compound & symmetry & system & theory & remark & result \\
\hline
HfRuNiSi2 & I-4m2 & - & PBEsol & without LO-TO splitting & highest Γ-point phonon frequency 543 cm-1 \\
hexagonal Hf2MoN3 (hafnium molybdenum nitride) & P-6m2, hexagonal & neutral N monovacancy (site 2 of 3), 48-atom cell & HSE06 & - & electronic DOS in a window of about ±0.4 eV centered on the Fermi energy 0.384 states/eV per atom \\